DFT results

We ran r2SCAN ΔSCF on Sr on Hf's site next to Ta on Hf's site in HfZrO4 (Pc) (polar orthorhombic phase, Hf and Zr in alternate (001) planes, charge -1, atom: Ta with 7 O at 1.86 to 2.25 Å, part of the defect) (remark: such values missed their lab check, which had only other elements; the frozen core may make Ta's shifts 10 to 20% too large) and found that its ΔE_B(Ta 4f) relative to Ta_Hf (q = +1) is -0.43 eV, its initial-state Ta 4f binding-energy shift with respect to the Ta_Hf defect with charge +1 is -0.47 eV and its final-state component of the Ta 4f CLS (vs. Ta_Hf with q = +1) is 0.04 eV.